Computed values

Pd, (001) film, about 10 Å thick, with Cu for the outermost Pd by WC -> density of states within about 0.2 eV of the Fermi level 1.167 states/eV per atom
TiRhCoAl [P4mm, tetragonal], (110) facet, film 4.2 angstroms in thickness by revPBE -> density of states within about 0.2 eV of the Fermi level 0.724 states/eV per atom
B19 WIr [Pmma], (100) surface, 11.1 Å film by DFT-PBEsol -> density of states within about 0.2 eV of the Fermi level 0.707 states/eV per atom
ordered Pb2Si0.5Ge0.5 [P4/mmm, tetragonal] by DFT-PBE -> density of states within about 0.2 eV of the Fermi level 0.322 states/eV per atom
CrTiCN [P4/mmm, tetragonal] by DFT-PBE (remark: not the ground state) -> density of states within about 0.2 eV of the Fermi level 0.535 states/eV per atom, mean Fermi velocity 3.333 10⁵ m/s, spin polarisation near the Fermi level 51.94 %, largest spin moment on one atom 2.195 μB
VO2, (100) thin film, around 9 angstroms thick, outermost oxygen swapped out for sulfur by DFT-PBE -> density of states within about 0.2 eV of the Fermi level 0.382 states/eV per atom, spin polarisation near the Fermi level 87.29 %, largest spin moment on one atom 1.041 μB
WCoSi [Pnma, orthorhombic], (100) facet, film 12.0 angstroms in thickness by PW91 -> density of states within about 0.2 eV of the Fermi level 0.848 states/eV per atom
NaScHgCd [P4mm], (110) surface, 9.8 Å film by DFT-PBEsol (remark: doubtful) -> density of states within about 0.2 eV of the Fermi level 0.919 states/eV per atom
In2GaAl3As6 [C2/m], (100) surface, 6.8 Å film by DFT (LDA) -> density of states within about 0.2 eV of the Fermi level 0.276 states/eV per atom
NiAg3 [Pm-3m, cubic], (111) facet, film 9.2 angstroms in thickness by DFT-PBEsol (remark: doubtful) -> density of states within about 0.2 eV of the Fermi level 0.644 states/eV per atom
CsCl-type CoSi [Pm-3m, cubic] by DFT-PBE -> density of states within about 0.2 eV of the Fermi level 0.837 states/eV per atom, spin polarisation near the Fermi level -57.72 %, largest spin moment on one atom 0.560 μB
IrNiGe2 [P21/m, monoclinic] by DFT-r2SCAN -> density of states within about 0.2 eV of the Fermi level 0.244 states/eV per atom
Cu3Ti-type Cu3Sn, (100) facet, film 8.5 angstroms in thickness by r2SCAN+rVV10 -> density of states within about 0.2 eV of the Fermi level 0.300 states/eV per atom
CaGa2 [P63/mmc, hexagonal], (10-10) facet, film 7.7 angstroms in thickness by DFT-r2SCAN (remark: doubtful) -> density of states within about 0.2 eV of the Fermi level 0.699 states/eV per atom
rocksalt CeS, (110) facet, film 22.1 angstroms in thickness by DFT-r2SCAN (remark: doubtful) -> density of states within about 0.2 eV of the Fermi level 2.211 states/eV per atom
Co2C [Pnnm, orthorhombic] by DFT-PBE -> density of states within about 0.2 eV of the Fermi level 0.832 states/eV per atom
Zr, (10-10) thin film, around 11 angstroms thick, outermost zirconium swapped out for tantalum by DFT-PBE -> density of states within about 0.2 eV of the Fermi level 1.544 states/eV per atom
Rh, (111) thin film, around 11 angstroms thick, outermost rhodium swapped out for palladium by WC -> density of states within about 0.2 eV of the Fermi level 1.230 states/eV per atom
Al4C2Si [R-3m] by DFT-r2SCAN -> density of states within about 0.2 eV of the Fermi level 0.215 states/eV per atom
LaB6 [Pm-3m, cubic] by AM05 -> density of states within about 0.2 eV of the Fermi level 0.126 states/eV per atom
ThCoSi3 [I4mm, tetragonal], (100) facet, film 12.4 angstroms in thickness by optB86b-vdW -> density of states within about 0.2 eV of the Fermi level 0.416 states/eV per atom
rocksalt NiO by DFT-PBEsol (remark: not the ground state; doubtful) -> density of states within about 0.2 eV of the Fermi level 0.842 states/eV per atom, mean Fermi velocity 3.606 10⁵ m/s
Ti2Al2CN [Imm2], (010) surface, 6.2 Å film by DFT-PBEsol -> density of states within about 0.2 eV of the Fermi level 0.627 states/eV per atom
MnP-type CrP [Pnma] by DFT (LDA) -> density of states within about 0.2 eV of the Fermi level 0.874 states/eV per atom
Ag, (0001) film, about 12 Å thick, with Al for the outermost Ag by DFT-PBEsol -> density of states within about 0.2 eV of the Fermi level 0.333 states/eV per atom
TiGeSi [F222, orthorhombic], (110) facet, film 6.3 angstroms in thickness by DFT (LDA) -> density of states within about 0.2 eV of the Fermi level 0.472 states/eV per atom
NbMo2, (10-10) thin film, ~12 Å thick ({211} of the parent cubic lattice), outermost Mo replaced by Ta by DFT-PBEsol -> density of states within about 0.2 eV of the Fermi level 0.913 states/eV per atom
RhIrO4 [Cmmm, orthorhombic], (010) facet, film 12.7 angstroms in thickness by DFT-PBEsol -> density of states within about 0.2 eV of the Fermi level 0.652 states/eV per atom
TiVC2 [R-3m, rhombohedral] by DFT-r2SCAN -> density of states within about 0.2 eV of the Fermi level 0.414 states/eV per atom, mean Fermi velocity 4.184 10⁵ m/s
ordered Hf0.5Zr0.5N [P4/mmm, tetragonal] by WC -> density of states within about 0.2 eV of the Fermi level 0.310 states/eV per atom, mean Fermi velocity 10.23 10⁵ m/s
LaPtIn [P-62m, hexagonal], (10-10) facet, film 13.4 angstroms in thickness by DFT-PBE -> density of states within about 0.2 eV of the Fermi level 0.782 states/eV per atom
CoNiF4 [Cmmm, orthorhombic] by r2SCAN+rVV10 -> density of states within about 0.2 eV of the Fermi level 0.842 states/eV per atom, spin polarisation near the Fermi level -100 %, largest spin moment on one atom 2.768 μB